DFT results

r2SCAN meta-GGA gives a C dopant on an O site paired with a Si dopant on a Zr site in monoclinic ZrO$_2$ (defect charge +3, O site with CN = 3, C1 point symmetry) an average distance between the defect C atom and 2 neighboring O atoms of 1.355 Å, an average distance between the defect Si atom and 2 neighboring O atoms of 1.732 Å and a total spin magnetic moment of 1 μB.